Relaxed structures from a DFT study of an O vacancy near the interface of SiO2 on Si0.5Ge0.5(001) strained to Si

They can include metastable forms and reference structures, such as a clean host or a free molecule. Learned potentials proposed many of the starting structures, and made any amorphous part.

A reaction's end (Ge44H8O68Si89), relaxed in r2SCAN:
209
Lattice="10.8886 0 0 0 10.8886 0 0.5626 0.159 30.5215" pbc="T T T"
O 2.902 8.179 0.176
O 8.42 2.701 0.268
Si 1.741 7.102 0.641
Si 1.359 1.239 0.713
Si 4.424 4.168 0.701
Si 7.549 7.374 0.743
Si 9.201 9.127 0.716
Si 3.955 9.352 0.673
Si 7.315 1.595 0.802
Si 9.514 3.782 0.872
Si 2.824 5.407 1.919
Ge 5.663 8.239 1.938
Si 8.358 5.517 1.984
Ge 0.169 8.253 1.985
Si 2.825 10.89 2.048
Ge 5.753 2.823 2.101
Si 8.315 10.832 2.101
Ge 0.127 2.595 2.21
Ge 4.242 6.785 3.322
Ge 4.243 1.402 3.385
Si 1.55 4.073 3.412
Ge 9.737 6.808 3.436
Si 7.064 4.193 3.487
Si 1.506 9.567 3.463
Si 6.915 9.563 3.476
Ge 9.629 1.254 3.587
Si 2.909 2.773 4.809
Ge 5.585 5.452 4.845
Si 2.899 8.183 4.755
Si 8.327 8.202 4.799
Si 8.34 2.774 4.865
Ge 0.185 5.397 4.854
Ge 5.56 10.898 4.87
Ge 0.157 10.811 4.959
Ge 1.565 1.392 6.237
Ge 6.977 1.402 6.249
Si 4.216 4.096 6.243
Ge 1.585 6.817 6.212
Ge 6.993 6.841 6.233
Si 4.176 9.52 6.221
Si 9.68 4.074 6.265
Si 9.622 9.485 6.288
Si 2.881 5.427 7.642
Si 8.312 5.413 7.62
Ge 0.161 8.163 7.642
Ge 5.587 8.223 7.636
Si 2.855 10.857 7.628
Si 8.297 10.871 7.647
Ge 0.172 2.749 7.671
Ge 5.595 2.774 7.657
Ge 4.19 1.362 9.014
Ge 9.658 6.766 9.032
Si 1.52 9.529 9.037
Ge 9.641 1.353 9.062
Si 1.556 4.089 9.054
Si 6.991 4.099 9.053
Ge 4.209 6.818 9.053
Si 6.954 9.556 9.053
Si 2.892 2.747 10.437
Si 2.85 8.207 10.446
Si 8.302 8.17 10.384
Ge 5.554 10.892 10.447
Si 8.307 2.756 10.463
Ge 5.605 5.424 10.454
Ge 11.034 5.381 10.453
Ge 11.031 10.841 10.461
Ge 1.56 1.359 11.836
Si 4.218 4.087 11.845
Ge 1.528 6.784 11.844
Si 9.6 9.481 11.797
Si 4.164 9.569 11.844
Ge 6.915 1.406 11.865
Si 9.66 4.063 11.876
Ge 7.006 6.812 11.851
Si 8.232 10.806 13.15
Ge 11.064 2.719 13.248
Si 2.894 5.407 13.241
Ge 10.937 8.114 13.206
Ge 5.575 8.23 13.176
Ge 5.558 2.814 13.339
Si 8.333 5.412 13.272
Si 2.853 10.884 13.3
Ge 9.611 1.24 14.494
Si 1.438 9.447 14.537
Si 1.572 4.068 14.641
Ge 4.25 6.842 14.602
Si 6.921 9.525 14.618
Si 7.013 4.143 14.728
Ge 4.158 1.419 14.764
Ge 9.618 6.768 14.759
Si 8.381 2.658 15.945
Si 2.786 8.171 15.934
Si 10.907 10.694 15.866
Ge 11.112 5.374 16.085
Ge 5.774 5.68 16.096
Si 8.208 8.205 16.073
Ge 5.64 10.922 16.059
Si 2.992 2.971 16.199
O 1.028 0.823 16.655
Si 3.975 9.699 17.205
Si 10.075 3.587 17.251
Si 4.194 4.571 17.338
Si 9.396 9.709 17.348
Si 7.308 1.148 17.361
Si 1.815 6.583 17.373
O 2.284 2.622 17.694
Si 0.789 1.975 17.768
Ge 6.846 7.164 17.75
O 3.034 5.612 17.878
H 3.077 10.656 17.906
O 8.389 10.909 17.882
O 4.946 3.938 18.636
H 9.616 3.978 18.594
O 6.744 1.961 18.652
O 1.087 7.196 18.693
O 9.965 8.937 18.684
Si 5.214 8.617 18.765
O 0.369 1.244 19.148
O 9.555 6.359 19.333
Si 6.254 3.331 19.355
O 7.473 4.413 19.378
Si 10.592 7.619 19.405
Si 7.975 5.969 19.545
O 5.889 9.794 19.713
O 4.27 7.715 19.761
Si 10.884 1.158 20.715
O 5.791 2.93 20.837
O 10.965 8.022 20.928
O 9.271 1.076 20.979
O 7.753 6.291 21.13
Si 5.581 10.262 21.241
O 0.615 10.653 21.294
O 4.561 0.626 21.372
O 0.598 2.482 21.402
Si 4.331 7.548 21.367
O 3.209 2.868 21.505
Si 4.66 2.211 21.737
O 5.253 6.264 21.698
Si 10.818 9.305 21.9
O 6.957 10.801 21.882
O 2.863 7.211 21.951
O 4.946 8.943 21.976
Si 8.527 0.144 22.095
O 9.229 9.576 22.074
Si 1.786 3.214 22.211
O 1.563 4.839 22.166
Si 6.714 6.005 22.349
Si 2.331 6.039 22.937
O 6.863 4.512 22.985
O 5.161 2.458 23.263
O 0.559 9.031 23.348
H 6.911 6.989 23.404
O 8.77 0.83 23.532
O 1.707 2.627 23.71
O 3.604 5.359 23.674
Si 6.191 3.454 24.027
O 1.441 6.719 24.102
H 8.54 7.494 24.264
H 2.138 3.098 24.43
Si 0.928 8.158 24.645
O 7.275 2.553 24.811
Si 8.158 1.208 24.97
O 5.408 4.301 25.167
Si 4.028 5.129 25.208
O 1.988 8.988 25.529
O 7.275 10.835 25.507
Si 9.024 7.463 25.637
O 10.582 7.873 25.636
O 2.83 4.225 25.833
O 4.199 6.55 25.941
O 9.393 1.525 25.961
O 8.833 5.946 26.212
O 5.667 8.774 26.224
O 8.243 8.561 26.546
O 0.829 2.719 26.643
Si 7.021 9.62 26.555
H 3.183 10.841 26.728
Si 4.716 7.682 26.975
Si 2.441 9.6 26.964
Si 10.232 2.256 27.123
Si 2.073 3.623 27.128
O 9.46 3.629 27.537
Si 9.034 5.194 27.634
O 3.447 8.473 27.602
O 3.121 2.695 27.926
O 1.179 9.936 27.943
O 5.266 4.253 27.974
O 1.623 4.865 28.042
O 6.903 10.268 28.026
O 5.563 6.905 28.122
O 10.427 1.159 28.308
O 5.394 1.544 28.278
O 7.646 5.259 28.443
O 10.181 6.049 28.418
Si 4.582 2.904 28.575
Si 6.076 5.48 28.687
Si 11.137 10.752 29
Si 6.141 0.336 29.066
Si 0.653 5.544 29.136
O 10.038 9.749 29.662
O 1.49 6.732 29.832
H 7.794 7.304 29.838
O 5.069 10.327 29.883
O 7.236 1.016 30.024
O 4.477 3.171 30.167
O 11.082 4.419 30.195
O 1.115 0.343 30.274
H 2.511 2.377 30.33
O 5.793 5.422 30.287

A reaction's end (Ge44H8O68Si89), relaxed in r2SCAN:
209
Lattice="10.8886 0 0 0 10.8886 0 0.5626 0.159 30.5215" pbc="T T T"
O 2.835 8.122 0.099
O 8.343 2.63 0.234
Si 1.658 7.048 0.549
Si 4.387 4.103 0.591
Si 3.916 9.278 0.587
Si 1.298 1.21 0.684
Si 7.256 1.49 0.733
Si 9.115 9.071 0.746
Si 9.405 3.756 0.813
Si 7.48 7.314 0.757
Si 2.783 5.359 1.831
Ge 0.123 8.196 1.95
Ge 5.596 8.2 1.929
Ge 5.701 2.76 2.025
Si 8.288 5.462 1.996
Si 2.797 10.844 1.973
Ge 0.085 2.615 2.142
Si 8.258 10.79 2.111
Ge 4.199 1.354 3.344
Ge 4.183 6.73 3.287
Si 1.518 4.056 3.374
Ge 9.698 6.76 3.422
Si 1.479 9.523 3.412
Ge 9.607 1.245 3.54
Si 6.997 4.122 3.463
Si 6.858 9.523 3.478
Si 2.865 8.149 4.733
Si 2.874 2.74 4.776
Si 8.311 2.739 4.849
Ge 0.165 5.371 4.845
Ge 5.538 5.406 4.822
Si 8.293 8.166 4.789
Ge 0.136 10.788 4.913
Ge 5.518 10.874 4.867
Ge 1.539 1.359 6.22
Ge 6.955 1.371 6.247
Si 4.182 4.059 6.233
Ge 1.561 6.794 6.213
Ge 6.963 6.796 6.219
Si 4.145 9.484 6.217
Si 9.657 4.043 6.255
Si 9.604 9.465 6.266
Si 2.866 5.403 7.645
Si 8.297 5.388 7.623
Ge 0.146 8.154 7.643
Ge 5.574 8.192 7.636
Si 2.834 10.834 7.629
Si 8.287 10.847 7.646
Ge 0.157 2.724 7.668
Ge 5.581 2.756 7.659
Ge 4.179 1.339 9.021
Ge 9.648 6.75 9.037
Ge 9.633 1.331 9.074
Si 1.546 4.064 9.062
Si 6.984 4.078 9.07
Ge 4.204 6.789 9.069
Si 1.508 9.512 9.057
Si 6.948 9.53 9.059
Si 8.304 8.157 10.406
Si 2.892 2.731 10.457
Si 8.31 2.742 10.487
Ge 5.608 5.405 10.49
Ge 11.039 5.372 10.466
Si 2.86 8.197 10.465
Ge 11.027 10.831 10.493
Ge 5.556 10.88 10.459
Si 9.599 9.467 11.837
Ge 1.57 1.347 11.872
Ge 6.919 1.39 11.894
Si 4.229 4.054 11.888
Si 9.671 4.059 11.901
Ge 1.55 6.769 11.864
Ge 7.014 6.809 11.889
Si 4.178 9.562 11.876
Ge 10.971 8.111 13.232
Ge 5.601 8.246 13.229
Si 8.222 10.791 13.2
Ge 11.086 2.726 13.285
Si 2.928 5.407 13.278
Si 8.355 5.413 13.309
Si 2.879 10.883 13.347
Ge 5.571 2.781 13.403
Ge 9.616 1.241 14.513
Si 1.474 9.436 14.581
Si 1.615 4.073 14.682
Ge 4.294 6.844 14.656
Si 6.922 9.537 14.722
Si 7.034 4.147 14.767
Ge 9.657 6.777 14.79
Ge 4.188 1.38 14.867
Si 10.953 10.727 15.878
Si 8.392 2.652 15.979
Si 2.819 8.156 15.995
Ge 11.148 5.381 16.12
Si 8.29 8.237 16.125
Ge 5.859 5.721 16.165
Si 3.054 3.001 16.255
Ge 5.624 10.875 16.252
O 1.099 0.91 16.565
Si 10.088 3.608 17.269
Si 4.276 4.609 17.4
Si 1.853 6.571 17.429
Si 3.988 9.553 17.429
Si 9.466 9.768 17.4
Si 7.343 1.184 17.467
Si 0.823 2.004 17.731
O 2.316 2.658 17.739
O 3.101 5.635 17.949
Ge 7.007 7.18 17.859
O 8.44 10.942 17.955
H 3.064 10.499 18.117
H 9.635 4.014 18.612
O 5.086 4.011 18.682
O 10.035 8.972 18.72
O 6.891 2.067 18.769
O 1.142 7.204 18.752
O 0.363 1.171 19.044
Si 5.388 8.531 18.966
Si 6.393 3.453 19.449
Si 10.697 7.71 19.502
O 7.608 4.534 19.56
O 9.651 6.465 19.623
O 5.94 9.898 19.724
Si 8.07 6.081 19.83
O 4.961 7.52 20.206
Si 10.993 1.332 20.629
O 5.908 3.145 20.942
O 9.41 1.344 21.021
O 0.757 2.741 21.03
O 11.163 8.251 20.957
Si 5.672 10.512 21.201
O 4.634 0.855 21.263
O 0.765 10.911 21.341
O 7.824 6.376 21.436
O 3.309 3.069 21.528
O 7.076 0.204 21.723
Si 4.742 2.396 21.758
O 1.674 5.108 21.788
Si 4.727 7.751 21.802
Si 10.97 9.549 21.905
Si 1.817 3.486 21.988
O 9.371 9.825 22.015
Si 8.625 0.378 22.068
O 3.185 7.371 22.111
O 5.039 9.318 22.108
Si 2.379 6.154 22.804
O 5.685 6.859 22.762
Si 7.166 6.183 22.94
H 7.716 8.958 23.249
O 5.226 2.532 23.299
O 7.013 4.582 23.261
H 7.003 9.041 23.432
O 0.699 9.23 23.36
O 1.43 2.987 23.474
O 8.724 0.975 23.559
O 3.461 5.243 23.601
O 1.321 6.73 23.871
H 1.875 3.343 24.25
Si 6.205 3.495 24.163
O 9.822 7.61 24.427
Si 0.493 8.009 24.403
Si 8.073 1.178 25.017
O 7.187 2.534 25.012
Si 8.4 7.042 24.951
Si 3.88 5.098 25.144
O 5.298 4.342 25.203
O 7.167 10.765 25.411
O 2.695 4.19 25.791
O 3.988 6.562 25.797
O 8.687 5.728 25.9
O 7.797 8.225 25.944
O 1.006 8.444 25.866
O 9.309 1.38 26.04
H 2.579 10.417 26.104
O 5.337 8.841 26.224
Si 6.834 9.479 26.358
O 0.741 2.649 26.674
Si 4.45 7.651 26.901
Si 1.946 9.328 26.857
Si 2.029 3.524 27.108
Si 10.128 2.212 27.152
Si 8.945 5.176 27.406
O 9.315 3.589 27.456
O 3.107 8.354 27.479
O 3.149 2.583 27.796
O 5.313 4.119 27.895
O 6.935 10.082 27.878
O 5.314 6.818 28.008
O 1.025 9.96 28.028
O 1.633 4.724 28.106
O 10.19 6.002 28.08
O 5.412 1.402 28.214
O 7.581 5.414 28.244
O 10.31 1.192 28.406
Si 4.6 2.778 28.485
Si 6 5.445 28.555
Si 6.181 0.163 28.948
Si 0.551 5.515 29.007
Si 10.977 10.754 29.076
O 1.36 6.71 29.747
O 9.874 9.729 29.691
H 7.751 7.237 29.847
O 5.104 10.154 29.77
O 7.256 0.848 29.941
O 4.447 3.081 30.073
O 10.83 4.478 30.075
H 2.43 2.259 30.194
O 5.757 5.352 30.164
O 0.936 0.297 30.379

A reaction's end (Ge44H8O68Si89), relaxed in r2SCAN:
209
Lattice="10.8886 0 0 0 10.8886 0 0.5626 0.159 30.5215" pbc="T T T"
O 2.849 8.121 0.1
O 8.345 2.63 0.236
Si 4.403 4.097 0.592
Si 1.677 7.044 0.554
Si 3.93 9.278 0.583
Si 1.298 1.204 0.68
Si 7.262 1.48 0.72
Si 9.123 9.058 0.745
Si 9.408 3.752 0.823
Si 7.488 7.304 0.76
Si 2.804 5.359 1.833
Ge 0.132 8.186 1.948
Ge 5.606 8.199 1.928
Ge 5.705 2.741 2.021
Si 8.291 5.455 2.004
Si 2.802 10.839 1.967
Ge 0.097 2.614 2.143
Si 8.267 10.784 2.103
Ge 4.202 1.346 3.344
Ge 4.195 6.731 3.291
Si 1.531 4.056 3.372
Ge 9.705 6.755 3.423
Si 1.486 9.517 3.409
Ge 9.615 1.24 3.535
Si 6.998 4.11 3.461
Si 6.868 9.521 3.476
Si 2.873 8.147 4.733
Si 2.882 2.737 4.775
Si 8.318 2.734 4.846
Ge 0.175 5.367 4.844
Ge 5.546 5.401 4.822
Si 8.302 8.164 4.789
Ge 0.143 10.784 4.909
Ge 5.525 10.869 4.865
Ge 1.546 1.355 6.218
Ge 6.962 1.367 6.245
Si 4.189 4.056 6.233
Ge 1.569 6.792 6.213
Ge 6.972 6.793 6.217
Si 4.153 9.481 6.218
Si 9.664 4.039 6.252
Si 9.613 9.462 6.265
Si 2.873 5.401 7.645
Si 8.306 5.386 7.621
Ge 0.154 8.152 7.643
Ge 5.582 8.188 7.635
Si 2.842 10.832 7.628
Si 8.294 10.844 7.645
Ge 0.164 2.721 7.666
Ge 5.589 2.754 7.658
Ge 4.186 1.339 9.02
Ge 9.656 6.748 9.037
Ge 9.64 1.329 9.073
Si 1.552 4.062 9.061
Si 6.992 4.077 9.068
Ge 4.212 6.787 9.069
Si 1.516 9.511 9.056
Si 6.956 9.528 9.059
Si 8.313 8.156 10.407
Si 2.899 2.731 10.457
Si 8.318 2.741 10.486
Ge 5.617 5.404 10.489
Ge 11.046 5.371 10.465
Si 2.868 8.196 10.463
Ge 11.035 10.831 10.492
Ge 5.563 10.878 10.457
Si 9.608 9.468 11.837
Ge 1.576 1.347 11.873
Ge 6.926 1.389 11.892
Si 4.236 4.055 11.887
Si 9.678 4.058 11.9
Ge 1.558 6.769 11.862
Ge 7.021 6.808 11.889
Si 4.185 9.562 11.875
Ge 10.983 8.112 13.231
Ge 5.608 8.247 13.228
Si 8.23 10.793 13.198
Ge 11.092 2.727 13.286
Si 2.936 5.409 13.277
Si 8.362 5.413 13.308
Si 2.886 10.883 13.347
Ge 5.578 2.782 13.402
Ge 9.621 1.243 14.515
Si 1.485 9.436 14.584
Si 1.621 4.075 14.681
Ge 4.298 6.848 14.656
Si 6.929 9.538 14.719
Si 7.039 4.148 14.766
Ge 9.666 6.779 14.785
Ge 4.194 1.382 14.867
Si 10.961 10.727 15.876
Si 8.397 2.656 15.981
Si 2.832 8.162 16.006
Ge 11.158 5.389 16.118
Si 8.301 8.239 16.119
Ge 5.862 5.723 16.161
Ge 5.632 10.877 16.249
Si 3.056 3.001 16.254
O 1.109 0.91 16.563
Si 10.098 3.615 17.262
Si 4.278 4.61 17.394
Si 1.86 6.576 17.434
Si 4.006 9.558 17.442
Si 9.475 9.769 17.398
Si 7.348 1.183 17.467
Si 0.826 2.007 17.724
O 2.321 2.658 17.739
Ge 7.019 7.18 17.848
O 8.447 10.942 17.95
O 3.106 5.636 17.952
H 3.082 10.506 18.127
H 9.662 4.016 18.612
O 5.093 4.002 18.669
O 10.04 8.974 18.72
O 6.892 2.056 18.775
O 1.15 7.209 18.758
O 11.23 1.177 19.031
Si 5.423 8.541 18.971
Si 6.404 3.455 19.435
O 7.626 4.526 19.516
Si 10.701 7.713 19.505
O 9.657 6.466 19.618
O 5.997 9.897 19.732
Si 8.078 6.072 19.812
O 5.004 7.528 20.212
Si 10.987 1.33 20.621
O 5.927 3.186 20.939
O 9.41 1.322 21.04
O 0.761 2.741 21.012
O 11.152 8.254 20.964
O 4.683 0.876 21.211
Si 5.702 10.516 21.204
O 0.772 10.908 21.316
O 7.82 6.33 21.42
O 3.319 3.066 21.506
Si 4.76 2.408 21.73
O 7.098 0.155 21.792
O 1.688 5.101 21.799
Si 4.751 7.775 21.804
Si 10.995 9.554 21.916
Si 1.825 3.475 21.974
Si 8.646 0.37 22.119
O 3.215 7.359 22.088
O 5.025 9.345 22.103
O 9.402 9.824 22.111
Si 2.407 6.154 22.797
O 5.732 6.934 22.784
Si 7.195 6.216 22.942
O 5.24 2.517 23.272
O 0.802 9.25 23.338
O 6.954 4.644 23.353
O 1.443 2.953 23.451
O 8.734 1.025 23.587
O 3.49 5.259 23.607
O 1.373 6.745 23.878
H 1.844 3.328 24.244
Si 6.154 3.494 24.184
O 9.894 7.666 24.379
Si 0.566 8.043 24.39
Si 8.48 7.1 24.911
Si 8.035 1.196 25.027
O 7.162 2.559 25.031
O 5.17 4.221 25.244
Si 3.804 5.069 25.17
O 7.101 10.782 25.358
H 6.243 6.643 25.492
H 6.437 5.974 25.738
O 2.577 4.177 25.752
O 8.808 5.802 25.88
O 3.888 6.506 25.892
O 7.877 8.319 25.865
O 1.055 8.485 25.858
O 9.239 1.374 26.094
H 2.598 10.48 26.126
O 5.366 8.756 26.206
Si 6.829 9.487 26.314
O 0.709 2.604 26.7
Si 4.424 7.633 26.935
Si 1.963 9.383 26.864
Si 1.986 3.505 27.103
Si 10.085 2.215 27.18
O 9.312 3.625 27.45
Si 8.969 5.221 27.388
O 3.123 8.416 27.5
O 3.154 2.605 27.764
O 6.915 10.099 27.834
O 5.33 4.129 27.904
O 1.015 10.006 28.018
O 1.607 4.706 28.104
O 10.191 6.029 28.119
O 5.262 6.823 28.077
O 5.401 1.412 28.217
O 7.569 5.475 28.166
O 10.262 1.206 28.445
Si 4.595 2.794 28.476
Si 6.006 5.458 28.565
Si 6.181 0.169 28.93
Si 0.555 5.515 29.023
Si 10.956 10.765 29.084
O 1.39 6.699 29.749
O 9.874 9.713 29.687
H 7.763 7.225 29.85
O 5.12 10.151 29.764
O 7.268 0.847 29.918
O 4.425 3.102 30.063
O 10.837 4.481 30.093
H 2.43 2.234 30.173
O 5.819 5.327 30.179
O 0.913 0.296 30.394

A reaction's end (Ge44H8O68Si89), relaxed in r2SCAN:
209
Lattice="10.8886 0 0 0 10.8886 0 0.5626 0.159 30.5215" pbc="T T T"
O 2.877 8.182 0.191
O 8.408 2.704 0.303
Si 4.366 4.187 0.721
Si 1.708 7.116 0.666
Si 3.934 9.349 0.696
Si 1.327 1.233 0.753
Si 7.286 1.615 0.836
Si 7.513 7.371 0.777
Si 9.147 9.132 0.757
Si 9.503 3.785 0.904
Si 2.781 5.419 1.953
Si 8.337 5.517 2.009
Ge 5.631 8.236 1.971
Ge 0.135 8.267 2.005
Ge 5.718 2.847 2.114
Si 8.274 10.842 2.136
Si 2.81 10.89 2.071
Ge 0.115 2.605 2.245
Ge 4.225 1.406 3.403
Si 1.525 4.08 3.449
Ge 4.213 6.783 3.352
Si 7.04 4.196 3.51
Ge 9.717 6.81 3.457
Si 1.485 9.567 3.484
Si 6.883 9.563 3.506
Ge 9.609 1.254 3.609
Si 2.889 2.771 4.83
Si 2.873 8.181 4.78
Si 8.304 8.201 4.817
Si 8.316 2.771 4.885
Ge 0.158 5.399 4.882
Ge 5.563 5.45 4.867
Ge 5.532 10.899 4.896
Ge 0.136 10.808 4.979
Ge 1.564 6.811 6.238
Ge 6.974 6.838 6.249
Si 4.153 9.515 6.245
Ge 1.546 1.386 6.253
Ge 6.958 1.394 6.271
Si 4.199 4.088 6.262
Si 9.657 4.068 6.287
Si 9.603 9.478 6.305
Si 8.289 5.408 7.636
Si 2.832 10.85 7.647
Ge 0.153 2.739 7.686
Ge 5.574 2.764 7.675
Si 2.863 5.415 7.66
Ge 5.57 8.214 7.655
Ge 11.027 8.155 7.662
Si 8.279 10.86 7.664
Ge 4.171 1.35 9.032
Ge 9.636 6.756 9.049
Ge 9.628 1.338 9.075
Si 1.542 4.071 9.069
Si 6.974 4.087 9.064
Ge 4.198 6.8 9.068
Si 1.5 9.517 9.052
Si 6.94 9.542 9.072
Si 2.839 8.193 10.448
Si 8.286 8.156 10.409
Si 2.873 2.728 10.46
Si 8.292 2.742 10.466
Ge 5.589 5.398 10.472
Ge 11.014 5.363 10.457
Ge 11.013 10.824 10.479
Ge 5.539 10.879 10.458
Ge 1.523 6.76 11.83
Si 9.589 9.465 11.823
Si 4.15 9.552 11.848
Ge 1.543 1.333 11.857
Ge 6.908 1.392 11.867
Si 9.646 4.04 11.88
Si 4.214 4.053 11.87
Ge 6.989 6.787 11.867
Si 2.879 5.388 13.233
Ge 10.949 8.085 13.202
Ge 5.552 8.209 13.179
Si 8.214 10.801 13.164
Ge 11.038 2.693 13.26
Si 8.319 5.378 13.278
Si 2.843 10.855 13.316
Ge 5.553 2.765 13.368
Ge 9.583 1.229 14.528
Si 1.568 4.04 14.624
Ge 4.212 6.829 14.599
Si 1.442 9.407 14.551
Si 6.894 9.513 14.612
Si 7.006 4.111 14.742
Ge 9.63 6.734 14.734
Ge 4.159 1.355 14.8
Si 10.918 10.672 15.857
Si 8.351 2.632 16.005
Si 2.774 8.138 15.984
Si 8.246 8.213 16.001
Ge 11.111 5.336 16.07
Ge 5.751 5.674 16.056
Ge 5.594 10.82 16.133
Si 3.002 2.953 16.172
O 1.095 0.786 16.595
Si 10.109 3.543 17.245
Si 4.191 4.557 17.314
Si 9.414 9.685 17.337
Si 7.279 1.071 17.385
Si 1.794 6.529 17.387
Si 3.974 9.564 17.37
Ge 6.882 7.166 17.625
Si 0.826 1.932 17.707
O 2.312 2.596 17.674
O 3.038 5.586 17.895
O 8.393 10.859 17.889
H 3.077 10.536 18.053
O 4.956 3.865 18.572
H 9.83 3.946 18.636
O 6.684 1.833 18.698
O 1.054 7.11 18.716
O 9.956 8.876 18.66
Si 5.354 8.524 18.899
O 7.579 4.295 18.957
O 0.369 1.178 19.063
Si 6.313 3.31 19.242
Si 7.937 5.864 19.301
O 9.505 6.34 19.427
Si 10.571 7.58 19.423
O 6.008 9.811 19.713
O 4.767 7.536 20.076
Si 10.99 1.198 20.653
O 5.968 3.165 20.807
O 7.271 5.999 20.758
O 10.976 8.052 20.92
O 9.4 1.194 21.029
O 4.715 0.852 21.161
O 0.789 2.541 21.204
Si 5.681 10.448 21.176
O 0.711 10.693 21.239
O 3.368 3.052 21.429
Si 4.815 2.396 21.648
Si 4.617 7.723 21.688
O 7.062 10.957 21.826
O 1.658 4.962 21.931
Si 10.897 9.367 21.864
O 4.928 9.284 22.029
Si 8.624 0.253 22.113
Si 1.901 3.344 22.053
O 3.102 7.293 22.074
O 9.319 9.68 22.08
Si 7.074 6.035 22.356
O 5.665 6.829 22.544
Si 2.372 6.08 22.863
H 8.239 6.75 22.859
O 7.002 4.594 23.11
O 5.286 2.539 23.193
O 0.707 9.09 23.288
O 8.807 0.897 23.578
O 1.729 2.787 23.558
O 3.54 5.284 23.652
O 1.324 6.656 23.95
Si 6.255 3.508 24.061
H 2.138 3.239 24.302
Si 0.599 8.003 24.476
H 7.424 7.261 24.718
O 9.937 7.69 24.772
O 7.277 2.571 24.886
Si 8.166 1.227 25.016
O 5.391 4.314 25.169
Si 4.012 5.141 25.182
O 7.295 10.833 25.523
Si 8.591 7.354 25.587
O 4.205 6.597 25.843
O 1.298 8.548 25.817
O 2.817 4.271 25.86
O 9.382 1.526 26.034
H 2.735 10.591 26.23
O 8.78 5.896 26.28
O 5.656 8.82 26.279
O 8.257 8.578 26.618
Si 7.027 9.646 26.602
O 0.784 2.77 26.66
Si 4.664 7.706 26.932
Si 2.142 9.423 26.89
Si 2.044 3.657 27.137
Si 10.212 2.277 27.187
O 3.339 8.469 27.473
O 9.411 3.624 27.632
Si 8.981 5.187 27.715
O 3.076 2.708 27.934
O 5.228 4.251 27.992
O 1.592 4.893 28.062
O 5.467 6.905 28.101
O 1.15 9.934 28.069
O 6.913 10.32 28.058
O 5.335 1.544 28.317
O 10.438 1.19 28.374
O 7.585 5.289 28.509
O 10.136 6.051 28.477
Si 4.53 2.911 28.599
Si 6.003 5.5 28.703
Si 6.114 0.354 29.099
Si 11.083 10.761 29.082
Si 0.625 5.551 29.169
O 9.95 9.768 29.701
O 1.459 6.747 29.857
H 7.752 7.313 29.872
O 5.065 10.309 29.904
O 7.196 1.052 30.057
O 4.412 3.191 30.19
O 11.078 4.419 30.23
H 2.457 2.319 30.302
O 5.697 5.462 30.299
O 1.016 0.319 30.397
